Calculated properties

| Formula | Space group | Case | Functional | Remark | Lowest stable defect charge state [e] |
|---|---|---|---|---|---|
| zinc-blende ZnS | F-43m | Pd on Zn's site | HSE06 | a charge may not be stable | -2 |